We ran HSE06 on Sr(OH)2 in Pnma and found that its calculated direct band gap is 6.17 eV.